{"compound": "isolated Ag(ads) at step B (triangular microfacet) of Ir(111)", "method": "r2SCAN+rVV10", "remark": "the program warned about an electronic state", "E_step − E_terrace (adatom at the lower step edge) [eV]": -0.547}
{"compound": "isolated Al adatom at an In-alloyed A-type step edge on Al(111) (In in alternate edge sites)", "method": "PBEsol", "remark": "the adatom is metastable, as it's lower once it enters or rearranges the surface; the added element's arrangement is assumed", "E_step − E_terrace (adatom at the lower step edge) [eV]": -0.596}